r2SCAN+rVV10 predicts that an unsupported 4-cation-layer Hf0.5Zr0.5O2 (011) slab cleaved from the monoclinic P21/c phase (Hf and Zr in alternate planes, bare) (remark: not checked against measurements) has a surface stress along the cell's 5.11 Å edge (positive if tensile) of -2.15 N/m, a surface stress perpendicular to the cell's 5.11 Å edge (positive if tensile) of 1.60 N/m and a magnitude of the shear surface stress along the cell's 5.11 Å edge of 0.47 N/m.